Computed values

Q: What does DD-RSH-CAM give for V_Se in MgZnSe2 (No. 122)?
A: The transition level above valence band (+2/0) is 2.18 eV, the transition level below conduction band (+2/0) is 1.66 eV, the transition level above valence band (0/-1) is 3.55 eV and the transition level below conduction band (0/-1) is 0.28 eV.

Q: What does r2SCAN with HSE06 band edges give for Pr on Mg's site in Mg3WN4 (Pmn21) (site 2a at 0 0.16 0) (remark: 4f levels left out)?
A: The transition level above valence band (+1/0) is 3.75 eV, the transition level below conduction band (+1/0) is 1.08 eV, the transition level above valence band (0/-1) is 4.27 eV and the transition level below conduction band (0/-1) is 0.55 eV.

Task: estimate the DD-RSH-CAM result for P on Si's site in CaGeSiO5 (C2/c) (remark: further charges may be stable).
Answer: transition level above valence band (+1/0) 7.05 eV, transition level below conduction band (+1/0) 0.63 eV, transition level above valence band (0/-1) 7.37 eV and transition level below conduction band (0/-1) 0.32 eV

Q: What does r2SCAN+rVV10 with HSE06 band edges give for In vacancy in CdInPS (R3m) (remark: further charges may be stable)?
A: The transition level above valence band (-2/-3) is 1.40 eV and the transition level below conduction band (-2/-3) is 0.18 eV.